Computed values

Q: What does DFT-PBEsol give for Co<sub>2</sub>Ni<sub>4</sub>Pt<sub>3</sub> in C2/m?
A: The density of states within about 0.4 eV of the Fermi energy is 1.199 states/eV per atom, the electron spin polarization in an energy window around E<sub>F</sub> is -63.54 %, the Voigt–Reuss–Hill shear modulus is 118.1 GPa, the Hill Young's modulus E<sub>H</sub> is 305.4 GPa, the maximum zone-centre vibrational frequency of the computational cell is 285.8 cm^-1 and the maximum local spin moment is 1.932 Bohr magnetons.

Q: What does r²SCAN+SOC give for MgHf<sub>4</sub>InN<sub>2</sub> in P-6m2?
A: The ΔH<sub>f</sub> is -1.0 eV per atom.